Simulation summary

formula, symmetry, functional, bulk modulus [GPa]
CoRuSc6, I4/mmm, MACE-MPA-0 (machine-learned potential), 57
KInCl3, R-3, SOGGA, 19
LaSn2Y, Pm, DFT (r2SCAN), 64
Au2Mg7Pt2, Imm2, PET-MAD-S 1.6 (machine-learned potential), 72
Ti5Al3, Fmmm, EAM (force field), 81
B6MnV, Cm, DFT (r2SCAN), 255
Au3O6Sc, P-1, SevenNet-0+D3(BJ) (machine-learned potential), 86
Fe2NNiZn, P4/mmm, SevenNet-0 (machine-learned potential), 171
NbTa3W8, Cm, DFT (PBEsol), 282
Al2As3Ga, Pmn2_1, PET-OMAD-S (machine-learned potential), 66
Al4CuNi4Pt, Amm2, PET-OMat-S (machine-learned potential), 166
AsNbO4, P-1, SevenNet-0+D3(BJ) (machine-learned potential), 45
As5La6P, C2/m, SevenNet-l3i5 (machine-learned potential), 67
As2Ga3InSb2, Cm, DFT (r2SCAN), 57
As3Nb4PRh4, Pm, DFT (PBEsol), 232
F6Fr2NaTl, Fm-3m, DFT (PBEsol), 35